Computed values

half-Heusler MgNiBi, V(Mg)⁰ center, at the Mg-rich extreme by DFT (r2SCAN) → defect formation energy 1.67 eV
Ca5Ge4 (space group C2/m), neutral Ge vacancy, site 4i at 0.39 0 0.39, Ge-rich by DFT (r2SCAN) → defect formation energy 1.81 eV
Sr2Ru7O18 (space group P-1, triclinic), V(O)⁰ center, under O-rich conditions, 2i site with fractional coordinates 0.32, 0.52, 0.48 by DFT (r2SCAN) → defect formation energy 2.85 eV
tin(II) monofluorophosphate (space group P2_1/c, monoclinic), V(O)⁰ center, in the oxygen-rich limit, 4e position at fractional coordinates 0.21, 0.73, 0.71 by r2SCAN+rVV10 → defect formation energy 4.34 eV
Ho2RuB6 (space group Pbam, orthorhombic), V(B)⁰ center, B-rich environment, lattice site 4h, frac. coords 0.11 0.97 0.5 by DFT (r2SCAN) → defect formation energy 2.77 eV
La2BiN (space group P4/nmm, tetragonal), V(La)⁰ center, under La-rich growth conditions, 2a site at x = 0.75, y = 0.25, z = 0 by r2SCAN+rVV10 → defect formation energy 4.25 eV
zirconium dodecaboride (space group Fm-3m, cubic), V(B)⁰ center, at the B-rich extreme by DFT (r2SCAN) → defect formation energy 3.12 eV
X2 phase yttrium orthosilicate, V(Si)⁰ center, at the Si-rich extreme by DFT (r2SCAN) → defect formation energy 13.48 eV
PrTiGe (space group P4/nmm), neutral Pr vacancy, Pr-rich by DFT (r2SCAN) (remark: Another defect let the crystal relax to a form that is 10 meV per atom lower, so the crystal may be unstable, though in a metal so small a gain may come from the sampling of k-points) → defect formation energy 2.99 eV
Pb2UO2(PO4)2 (space group P-1), neutral O vacancy, site 2i at 0.36 0.36 0.89, O-rich by DFT (r2SCAN) → defect formation energy 3.77 eV
molybdenum iron boride (space group P4/mbm, tetragonal), V(B)⁰ center, at the B-rich extreme by DFT (r2SCAN) → defect formation energy 1.69 eV
BaGe2P2 (space group P4_2mc, tetragonal), V(Ba)⁰ center, under Ba-rich growth conditions, 2a site at x = 0, y = 0, z = 0 by DFT (r2SCAN) → defect formation energy 4.18 eV